Computed values

PtRh2Mg (Imma) by r²SCAN -> absorption of a small sphere in water (400 to 700 nm) 15 μm²/μm³, absorption of a small sphere in water (700 to 1350 nm) 2.4 μm²/μm³
MgCa2S3 (Immm) by r²SCAN+SOC -> valence split off energy 0.089 eV, valence spin splitting 0.00 meV, valence spin splitting coefficient α 0.00 eV Å, conduction spin splitting 0.00 meV, conduction spin splitting coefficient α 0.00 eV Å